Simulation summary

Crystal, Space group, Functional, Remark, Mixing energy relative to Mg₃CrN₄ and Mg₃WN₄ in the C2/m structure [meV atom⁻¹]
Mg₆CrWN₈, Cm, LDA, doubtful: it includes the strain energy of another functional's geometry, 12.80